{"compound": "PbBr₂", "system": "free-standing 2D crystal", "method": "HSE06@PBE", "ionization potential [eV]": 7.6}
{"compound": "MoSeTe", "system": "sheet, two layers, turned 180°, Te over a hollow", "method": "DFT-r2SCAN", "remark": "doubtful", "ionization potential [eV]": 5.7}
{"compound": "GaTe", "system": "free-standing 2D crystal", "method": "PBE0@PBE", "ionization potential [eV]": 6.1}
{"compound": "PtSe₂", "system": "free-standing 2D crystal, double layer, interlayer rotation 180°, Se over a subsurface Se site", "method": "HSE06@PBE", "remark": "doubtful", "ionization potential [eV]": 5.1}